{"compound": "N-incorporated SiO2 on the polar surfaces of 4H-SiC", "system": "Si atom (bonded to 1 H at 1.47 Å, 2 O at 1.63 to 1.64 Å and 1 N at 1.72 Å; bonded to the added H; 1.8 Å into the amorphous SiO2 from the interface at the Si face (0001) of 4H-SiC) at an O vacancy with added H (charge -1; 1.6 Å into the amorphous SiO2 from the interface at the Si face (0001) of 4H-SiC) in a stack", "method": "HSE06 ΔSCF", "remark": "atoms' shifts narrowly missed their lab check; one small model of the interface; a lower structure may be missing; the frozen core made Si's shifts 12% too large in test molecules; includes this model's interface dipole", "Si 2p core-level shift (CLS) referenced to the average binding energy inside the 4H-SiC with the defect absent [eV]": 0.75}
{"compound": "SiO2-covered Si3N4", "system": "Si atom (bonded to 2 O at 1.62 to 1.63 Å, 1 N at 1.73 Å and 1 Si at 2.38 Å; 1.4 Å from the defect's centre; 0.5 Å into the amorphous SiO2 from the interface) at an O vacancy (charge 0; 0.4 Å into the amorphous SiO2 from the interface) in a stack", "method": "PBEsol ΔSCF on HSE06 geometries", "remark": "atoms' shifts narrowly missed their lab check; one small model of the interface; the frozen core made Si's shifts 12% too large in test molecules; includes this model's interface dipole", "Si 2p core-electron binding energy shift (ΔCEBE), zeroed at the interior average of the amorphous Si3N4 film without the defect [eV]": 0.15, "Si 2p binding energy shift due to initial-state effects, relative to the line averaged over the interior of the amorphous Si3N4 before the defect is introduced [eV]": -0.08, "final-state shift ΔE_FS(Si 2p) vs. the mean line inside a-Si3N4 without the defect [eV]": 0.23}
{"compound": "SiO2 film on the Si(110) substrate", "system": "Si atom (bonded to 2 O at 1.61 to 1.62 Å, 1 S at 2.11 Å and 1 Si at 2.33 Å; bonded to the added S; 1.3 Å into the amorphous SiO2 from the interface) at a Si dangling bond (backed by two O and one Si) with added SH (charge 0; 2.1 Å into the amorphous SiO2 from the interface) in a stack", "method": "PBEsol ΔSCF on HSE06 geometries", "remark": "atoms' shifts narrowly missed their lab check; one small model of the interface; the frozen core made Si's shifts 12% too large in test molecules; includes this model's interface dipole", "ΔE_B(Si 2p) referenced to the mean E_B inside the Si without the defect [eV]": 2.05, "Si 2p ΔBE (initial-state part, ref. mean BE inside the Si without the defect) [eV]": 0.98, "contribution of final-state effects to ΔE_B(Si 2p), measured from the mean E_B inside the Si without the defect [eV]": 1.07}
{"compound": "epi-Si0.5Ge0.5 on (001) Si with no strain relaxation", "system": "Si atom (bonded to 4 Si at 2.34 to 2.35 Å; 2.6 Å from the defect's centre; 7.5 Å into the Si from the interface) at interstitial H (charge -1; 7.3 Å into the Si from the interface) in a stack", "method": "HSE06 ΔSCF", "remark": "atoms' shifts narrowly missed their lab check; one small model of the interface; the frozen core made Si's shifts 12% too large in test molecules", "Si 2p core-level shift relative to the same atom in the defect-free structure [eV]": -0.51}
{"compound": "4H-SiC", "system": "O_{C}–Si_{C} complex, 4H polytype, charge 0, on the C site with 4 Si at 1.89 Å, atom: Si with 4 Si at 2.17 to 2.21 Å, part of the defect", "method": "PBEsol ΔSCF on r2SCAN geometries", "remark": "such values missed their lab check; the frozen core may make Si's shifts 10 to 20% too large", "ΔE_B(Si 2p) relative to the perfect-crystal Si site average [eV]": -2.58}
{"compound": "SiO2 on Si0.75Ge0.25(110) strained to Si", "system": "Si atom (bonded to 3 O at 1.62 to 1.64 Å and 1 Si at 2.41 Å; 1.2 Å from the defect's centre; 4.0 Å into the amorphous SiO2 from the interface) at an O vacancy (charge 0; 3.4 Å into the amorphous SiO2 from the interface) in a stack", "method": "r2SCAN ΔSCF on HSE06 geometries", "remark": "atoms' shifts narrowly missed their lab check; one small model of the interface; the frozen core made Si's shifts 12% too large in test molecules", "Si 2p core-level shift relative to the same atom in the defect-free structure [eV]": -0.69}
{"compound": "hafnon (HfSiO4)", "system": "Si_{Hf}–V_{O} complex, charge 0, atom: Si with 5 O at 1.71 to 1.92 Å and 1 Si at 2.54 Å, part of the defect", "method": "r2SCAN ΔSCF", "remark": "such values missed their lab check; the frozen core may make Si's shifts 10 to 20% too large", "Si 2p BE shift vs. pristine crystal [eV]": 2.08, "initial-state contribution to the Si 2p core-level shift relative to the perfect crystal [eV]": 2.70, "final-state contribution to the Si 2p core-level shift relative to the perfect crystal [eV]": -0.62}
{"compound": "ZrO2/SiO2/Si(001)", "system": "Si atom (bonded to 1 H at 1.72 Å and 4 Si at 2.33 to 2.53 Å; bonded to the added H; 7.4 Å into the Si from the Si/SiO2 interface at the channel's upper face) at interstitial H (charge -1; 7.4 Å into the Si from the Si/SiO2 interface at the channel's lower face) in a stack", "method": "r2SCAN ΔSCF on HSE06 geometries", "remark": "atoms' shifts narrowly missed their lab check; one small model of the interface; the frozen core made Si's shifts 12% too large in test molecules", "Si 2p core-level shift relative to the same atom in the defect-free structure [eV]": -0.44}
{"compound": "slab of Al0.25Ga0.75N with Si3N4-covered polar faces", "system": "Si atom (bonded to 4 N at 1.66 to 1.86 Å; 3.1 Å from the defect's centre; 3.2 Å into the amorphous Si3N4 from the interface at the metal face (0001) of Al0.25Ga0.75N) at an N vacancy (charge +3; 5.3 Å into the amorphous Si3N4 from the interface at the N face (000-1) of Al0.25Ga0.75N) in a stack", "method": "HSE06 ΔSCF", "remark": "atoms' shifts narrowly missed their lab check; one small model of the interface; includes a wider rearrangement of the stack; atoms move off their sites; the frozen core made Si's shifts 12% too large in test molecules", "Si 2p core-electron binding energy shift (ΔCEBE), zeroed at the interior average of the amorphous Si3N4 film without the defect [eV]": 1.53}
{"compound": "Si4O5N2 film on the Si(001) substrate", "system": "Si atom (bonded to 3 O at 1.62 to 1.68 Å and 1 N at 1.75 Å; 4.4 Å from the defect's centre; 2.8 Å into the amorphous Si4O5N2 from the other interface) at interstitial H (charge +1; 4.9 Å into the amorphous Si4O5N2 from the interface) in a stack", "method": "r2SCAN ΔSCF on HSE06 geometries", "remark": "atoms' shifts narrowly missed their lab check; one small model of the interface; the frozen core made Si's shifts 12% too large in test molecules; includes this model's interface dipole", "ΔE_B(Si 2p) referenced to the mean E_B inside the Si without the defect [eV]": 4.69}
{"compound": "cubic Y2O3", "space_group": "No. 206", "system": "Si_{Y}–Zr_{Y} complex, charge -2, on the Y site with 6 O at 2.25 to 2.33 Å and the Y site with 6 O at 2.28 Å, atom: Si with 2 O at 1.77 to 1.81 Å, part of the defect", "method": "r2SCAN ΔSCF", "remark": "such values missed their lab check; the frozen core may make Si's shifts 10 to 20% too large", "Si 2p core-level shift with respect to Si_Y in the +1 charge state [eV]": -4.22, "Si 2p initial-state CLS vs. Si_Y (q = +1) [eV]": -3.09, "final-state component of the Si 2p CLS (vs. Si_Y with q = +1) [eV]": -1.13}
{"compound": "HfO2/SiO2 dielectric stack on the (001) surface of Si0.75Ge0.25 constrained in plane to the Si lattice constant", "system": "Si atom (bonded to 1 O at 1.62 Å, 1 F at 1.64 Å and 2 Si at 2.34 to 2.38 Å; bonded to the added F; 0.4 Å into the Si0.75Ge0.25 from the Si0.75Ge0.25/SiO2 interface at the channel's upper face) at an O vacancy with added 2 F (charge 0; 0.2 Å into the Si0.75Ge0.25 from the Si0.75Ge0.25/SiO2 interface at the channel's upper face) in a stack", "method": "HSE06 ΔSCF", "remark": "atoms' shifts narrowly missed their lab check; one small model of the interface; the alloy is an ordered stand-in; the frozen core made Si's shifts 12% too large in test molecules", "Si 2p core-level shift relative to the same atom in the defect-free structure [eV]": 0.46}
{"compound": "Hf0.5Zr0.5O2/SiO2/Si(001)", "system": "Si atom (bonded to 1 H at 1.45 Å and 3 O at 1.61 to 1.71 Å; bonded to the added H; 1.2 Å into the amorphous SiO2 from the SiO2/Hf0.5Zr0.5O2 interface nearest the channel's lower face) at interstitial H (charge -1; 2.2 Å into the amorphous SiO2 from the SiO2/Hf0.5Zr0.5O2 interface nearest the channel's lower face) in a stack", "method": "HSE06 ΔSCF", "remark": "atoms' shifts narrowly missed their lab check; one small model of the interface; the frozen core made Si's shifts 12% too large in test molecules", "Si 2p core-level shift relative to the same atom in the defect-free structure [eV]": -1.16}
{"compound": "argutite (GeO2)", "system": "Si_{Ge}–Si_{Ge} complex, charge 0, atom: Si with 6 O at 1.79 to 1.88 Å, part of the defect", "method": "HSE06 ΔSCF on r2SCAN geometries", "remark": "such values missed their lab check; the frozen core may make Si's shifts 10 to 20% too large", "Si 2p core-level shift with respect to Si_Ge in the 0 charge state [eV]": 0.03}
{"compound": "amorphous SiO2 on amorphous InGaZnO4 (model 2)", "system": "Si atom (bonded to 1 F at 1.57 Å and 3 O at 1.61 to 1.64 Å; bonded to the added F; 5.8 Å into the amorphous SiO2 from the other interface) at an O vacancy with added 2 F (charge 0; 5.3 Å into the amorphous SiO2 from the interface) in a stack", "method": "r2SCAN ΔSCF on HSE06 geometries", "remark": "atoms' shifts narrowly missed their lab check; one small model of the interface; the frozen core made Si's shifts 12% too large in test molecules", "Si 2p core-electron binding energy shift (ΔCEBE), zeroed at the interior average of the amorphous SiO2 film without the defect [eV]": 0.38}
{"compound": "HfO2 on Si(001)", "system": "Si atom (bonded to 1 O at 1.60 Å, 1 F at 1.67 Å and 2 Si at 2.33 to 2.36 Å; bonded to the added F; 0.5 Å into the Si from the interface) at an O vacancy with added F (charge +1; 0.5 Å into the amorphous HfO2 from the interface) in a stack", "method": "HSE06 ΔSCF", "remark": "atoms' shifts narrowly missed their lab check; one small model of the interface; the frozen core made Si's shifts 12% too large in test molecules", "Si 2p core-level shift relative to the same atom in the defect-free structure [eV]": 0.29}
{"compound": "SiO2 layer on the (1-100) surface of GaN", "system": "Si atom (bonded to 1 H at 1.44 Å and 3 O at 1.59 to 1.60 Å; bonded to the added H; 1.9 Å into the amorphous SiO2 from the interface) at an N vacancy with added 2 H (charge 0; spin moment 1 μB; 0.3 Å into the amorphous SiO2 from the interface) in a stack", "method": "PBEsol ΔSCF on HSE06 geometries", "remark": "atoms' shifts narrowly missed their lab check; one small model of the interface; the mean of any spin-split line; atoms move off their sites; a lower structure may be missing; the frozen core made Si's shifts 12% too large in test molecules", "Si 2p core-level shift relative to the same atom in the defect-free structure [eV]": -0.27}
{"compound": "HfO2/SiO2/Si(110)", "system": "Si atom (bonded to 4 O at 1.60 to 1.73 Å; 2.3 Å from the defect's centre; 1.1 Å into the amorphous SiO2 from the Si/SiO2 interface at the channel's lower face) at interstitial H (charge +1; 1.5 Å into the amorphous SiO2 from the Si/SiO2 interface at the channel's lower face) in a stack", "method": "HSE06 ΔSCF", "remark": "atoms' shifts narrowly missed their lab check; one small model of the interface; the frozen core made Si's shifts 12% too large in test molecules", "Si 2p core-level shift relative to the same atom in the defect-free structure [eV]": 1.12}
{"compound": "SiO2 on (001)-oriented Si0.5Ge0.5 strained to match the silicon lattice", "system": "Si atom (bonded to 1 H at 1.48 Å, 2 O at 1.64 to 1.65 Å and 1 Si at 2.31 Å; bonded to the added H; 0.2 Å into the Si0.5Ge0.5 from the interface) at interstitial H (charge 0; spin moment 1 μB; 0.6 Å into the amorphous SiO2 from the interface) in a stack", "method": "r2SCAN ΔSCF on HSE06 geometries", "remark": "atoms' shifts narrowly missed their lab check; one small model of the interface; the alloy is an ordered stand-in; the mean of any spin-split line; includes a wider rearrangement of the stack; the frozen core made Si's shifts 12% too large in test molecules", "Si 2p BE shift (reference: mean line position inside defect-free Si0.5Ge0.5) [eV]": 1.96}
{"compound": "Si3N4 on the polar faces of GaN", "system": "Si atom (bonded to 2 N at 1.76 to 1.77 Å and 2 Si at 2.41 to 2.48 Å; 1.8 Å from the defect's centre; 4.5 Å into the amorphous Si3N4 from the interface at the Ga face (0001) of GaN) at an N vacancy (charge -1; 5.1 Å into the amorphous Si3N4 from the interface at the Ga face (0001) of GaN) in a stack", "method": "HSE06 ΔSCF", "remark": "atoms' shifts narrowly missed their lab check; one small model of the interface; includes a wider rearrangement of the stack; atoms move off their sites; a lower structure may be missing; the frozen core made Si's shifts 12% too large in test molecules", "Si 2p core-level shift relative to the same atom in the defect-free structure [eV]": -1.60}
{"compound": "Si2N2O film on the Si(001) substrate", "system": "Si atom (bonded to 1 N at 1.76 Å and 3 Si at 2.35 to 2.47 Å; 1.3 Å from the defect's centre; 0.7 Å into the Si from the interface) at an O vacancy (charge 0; 0.5 Å into the amorphous Si2N2O from the interface) in a stack", "method": "r2SCAN ΔSCF on HSE06 geometries", "remark": "atoms' shifts narrowly missed their lab check; one small model of the interface; the frozen core made Si's shifts 12% too large in test molecules", "Si 2p core-level shift relative to the same atom in the defect-free structure [eV]": -0.61}
{"compound": "A-La2O3", "system": "Hf_{La}–Si_{La} complex, charge +2, atom: Si with 4 O at 1.63 to 1.68 Å, part of the defect", "method": "HSE06 ΔSCF on r2SCAN geometries", "remark": "such values missed their lab check; the frozen core may make Si's shifts 10 to 20% too large", "Si 2p core-level shift with respect to Si_La in the +1 charge state [eV]": 0.05}
{"compound": "Si3N4 on Si(111)", "system": "Si atom (bonded to 4 N at 1.71 to 1.76 Å; 3.2 Å from the defect's centre; 4.7 Å into the amorphous Si3N4 from the interface) at an N vacancy (charge +1; 3.6 Å into the amorphous Si3N4 from the interface) in a stack", "method": "PBEsol ΔSCF on HSE06 geometries", "remark": "atoms' shifts narrowly missed their lab check; one small model of the interface; atoms move off their sites; the frozen core made Si's shifts 12% too large in test molecules", "Si 2p core-level shift relative to the same atom in the defect-free structure [eV]": 0.53, "initial-state part of the defect-induced Si 2p BE shift (same atom, with vs. without the defect) [eV]": 0.44, "contribution of final-state screening to the silicon 2p XPS shift compared with the same atom without the defect [eV]": 0.09}
{"compound": "a-SiO2-coated MoS2 monolayer", "system": "Si atom (bonded to 3 O at 1.61 to 1.63 Å and 1 Si at 2.42 Å; 1.4 Å from the defect's centre; 3.5 Å into the amorphous SiO2 from the interface) at an O vacancy (charge 0; 2.7 Å into the amorphous SiO2 from the interface) in a stack", "method": "PBEsol ΔSCF on HSE06+D3(BJ) geometries", "remark": "atoms' shifts narrowly missed their lab check; one small model of the interface; the frozen core made Si's shifts 12% too large in test molecules", "Si 2p core-level shift relative to the same atom in the defect-free structure [eV]": -0.51, "initial-state part of the defect-induced Si 2p BE shift (same atom, with vs. without the defect) [eV]": -0.07, "contribution of final-state screening to the silicon 2p XPS shift compared with the same atom without the defect [eV]": -0.44}
{"compound": "diamond cubic Si", "space_group": "Fd-3m", "system": "S on Si's site next to interstitial Ni, charge 0, atom: Si with 1 Ni at 2.29 Å, 3 Si at 2.35 to 2.40 Å and 1 S at 2.37 Å, 2.3 Å from the defect", "method": "r2SCAN ΔSCF", "remark": "such values missed their lab check; one k-point can split like atoms by about 0.3 eV; the frozen core may make Si's shifts 10 to 20% too large", "Si 2p BE shift vs. pristine crystal [eV]": 0.61, "initial-state contribution to the Si 2p core-level shift relative to the perfect crystal [eV]": 0.68, "final-state contribution to the Si 2p core-level shift relative to the perfect crystal [eV]": -0.07}